Simulation summary

Q: What does SevenNet-l3i5 (machine-learned potential) give for a neutral magnesium-on-germanium antisite defect in rhombohedral ordered MgGe₀.₅Si₀.₅O₃ (R3) (40-atom cell, from the pure elements)?
A: The defect formation energy is 1.80 eV.

Task: estimate the DFT (LDA) result for a neutral fluorine-site vacancy (next to 2 Co) in monoclinic Na₂FeCoF₆ (C2/m) (30-atom cell, from the pure elements).
Answer: defect formation energy 4.42 eV

Task: estimate the DFT (PBE) result for a neutral H interstitial in Sc4InAl3N8 (C2/m) (48-atom cell, from the pure elements).
Answer: defect formation energy 1.52 eV

Q: What does DFT (PBE) give for a neutral selenium-site vacancy (site 4 of 5) in trigonal Hf₃SSe₅ (P3m1) (36-atom cell, from the pure elements) (remark: doubtful: it includes the strain energy of another functional's geometry)?
A: The defect formation energy is 3.63 eV.

Task: estimate the DFT (r2SCAN) result for a neutral arsenic-site vacancy (site 3 of 3) in trigonal ordered AlAs₀.₅Sb₀.₅ (P3m1) (48-atom cell, from the pure elements) (remark: doubtful: it includes the strain energy of another functional's geometry).
Answer: defect formation energy 4.14 eV

Q: What does DFT (PBE) give for a neutral Si-on-Ge antisite (site 1 of 2) in Ge3SiO8 (C2) (24-atom cell, from the pure elements)?
A: The defect formation energy is -3.57 eV.

Task: estimate the DFT (PBEsol) result for a neutral zirconium-site vacancy in orthorhombic HfZrTiN₃ (Imm2) (30-atom cell, from the pure elements).
Answer: defect formation energy 3.09 eV

Q: What does MACE-MPA-0 (machine-learned potential) give for a neutral titanium interstitial in monoclinic ordered Zr₀.₂₅Ti₀.₇₅O₂ (Pm) (24-atom cell, from the pure elements) (remark: doubtful)?
A: The defect formation energy is 0.56 eV.

Task: estimate the DFT (PBEsol) result for a neutral N vacancy (site 3 of 3) in Sc4InN5 (R-3m) (30-atom cell, from the pure elements).
Answer: defect formation energy 3.74 eV

Q: What does DFT (PBEsol) give for a neutral Si-on-Sn antisite (site 3 of 5) in SiSn (Cm) (30-atom cell, Si-rich)?
A: The defect formation energy is 0.08 eV.

Task: estimate the MACE-MPA-0 (machine-learned potential) result for a neutral As vacancy in CoCdAs (P4/nmm) (24-atom cell, from the pure elements).
Answer: defect formation energy 1.26 eV

Q: What does PBE+D3(BJ) give for a neutral germanium interstitial in trigonal ordered Sn₀.₅Ge₀.₅S₂ (P3m1) (24-atom cell, from the pure elements)?
A: The defect formation energy is 0.09 eV.

Q: What does RPBE give for a neutral carbon-on-silicon antisite defect (site 1 of 3) in trigonal ordered Sn₀.₅Si₀.₅C (P3m1) (36-atom cell, from the pure elements) (remark: doubtful: it includes the strain energy of another functional's geometry)?
A: The defect formation energy is 4.40 eV.

Task: estimate the rev-vdW-DF2 result for a neutral C vacancy in rhombohedral graphite (C) (R-3m) (under -0.75% of biaxial strain in the (0001) plane, 32-atom cell, from the pure elements).
Answer: defect formation energy 7.84 eV
Experimentally, C (graphite, P63/mmc) has a vacancy formation energy of 7 eV.

Q: What does DFT (r2SCAN) give for a neutral tin-site vacancy (next to 3 Si and 1 Sn) in orthorhombic ordered Sn₀.₃₇₅Si₀.₆₂₅ (Cmm2) (32-atom cell, Si-rich)?
A: The defect formation energy is 2.56 eV.

Q: What does SevenNet-0 (machine-learned potential) give for a neutral calcium-site vacancy in cubic CaSi₂ (P4₃32) (24-atom cell, Si-rich)?
A: The defect formation energy is 0.63 eV.

Q: What does DFT (PBE) give for a neutral gold-site vacancy in rhombohedral PtAuIn₄ (R-3m) (24-atom cell, from the pure elements) (remark: doubtful: it includes the strain energy of another functional's geometry)?
A: The defect formation energy is 0.90 eV.

Q: What does SevenNet-0 (machine-learned potential) give for a neutral arsenic-site vacancy in tetragonal KFe₂As₂ (I4/mmm) (25-atom cell, from the pure elements)?
A: The defect formation energy is 3.06 eV.

Q: What does MACE-MPA-0 (machine-learned potential) give for a neutral oxygen interstitial defect in hexagonal LaCl₃ (24-atom cell, La-rich)?
A: The defect formation energy is 0.24 eV.

Q: What does SevenNet-l3i5 (machine-learned potential) give for a neutral hydrogen-site vacancy in orthorhombic ordered Zr₀.₅Ti₀.₅H (Pmmm) (32-atom cell, from the pure elements)?
A: The defect formation energy is 1.10 eV.

Q: What does DFT (LDA) give for a neutral selenium-site vacancy in a sheet of GaSe (36-atom cell, Se-rich) (remark: doubtful: it includes the strain energy of another functional's geometry)?
A: The defect formation energy is 2.96 eV.

Task: estimate the DFT (PBEsol) result for a neutral rubidium-site vacancy in antifluorite Rb₂Te (Fm-3m) (24-atom cell, Te-rich).
Answer: defect formation energy 1.20 eV

Q: What does DFT (PBEsol) give for a neutral F interstitial in CuAu-ordered Ga2AsSb (P-4m2) (32-atom cell, from the pure elements) (remark: doubtful)?
A: The defect formation energy is -1.94 eV.

Task: estimate the DFT (PBEsol) result for a neutral W-on-S antisite in a sheet of WSSe (36-atom cell, from the pure elements).
Answer: defect formation energy 7.16 eV

Task: estimate the PET-MAD-S 1.6 (machine-learned potential) result for a neutral gold-site vacancy in tetragonal CuAuSn (I4/mmm) (30-atom cell, from the pure elements).
Answer: defect formation energy 0.81 eV

Task: estimate the optB88-vdW result for a neutral selenium-site vacancy (site 3 of 3) in triclinic ordered MoS₀.₅Se₁.₅ (P-1) (24-atom cell, from the pure elements) (remark: doubtful: it includes the strain energy of another functional's geometry).
Answer: defect formation energy 2.89 eV

Q: What does DFT (PBE) give for a neutral lanthanum-on-silver antisite defect in hexagonal LaAgO₂ (P6₃/mmc) (32-atom cell, from the pure elements)?
A: The defect formation energy is -1.56 eV.

Task: estimate the DFT (PBEsol) result for a neutral lanthanum-on-indium antisite defect in cubic LaIn₃ (Pm-3m) (32-atom cell, La-rich) (remark: doubtful: it includes the strain energy of another functional's geometry).
Answer: defect formation energy -0.25 eV

Q: What does DFT (r2SCAN) give for a neutral Ti vacancy (site 1 of 2) in Ti2NbN3 (P-1) (24-atom cell, from the pure elements) (remark: doubtful: it includes the strain energy of another functional's geometry)?
A: The defect formation energy is 2.67 eV.

Task: estimate the PET-OMat-S (machine-learned potential) result for a neutral hafnium-on-nickel antisite defect in tetragonal HfNi₂Si₂ (I4/mmm) (25-atom cell, from the pure elements).
Answer: defect formation energy 2.38 eV

Task: estimate the DFT (PBE) result for a neutral selenium-on-tellurium antisite defect in trigonal PtSeTe (P3m1) (27-atom cell, from the pure elements) (remark: doubtful: it includes the strain energy of another functional's geometry).
Answer: defect formation energy -0.19 eV

Task: estimate the DFT (PBEsol) result for a neutral Hf vacancy in Hf2Ti6CN7 (I4/mmm) (32-atom cell, from the pure elements) (remark: doubtful).
Answer: defect formation energy 4.93 eV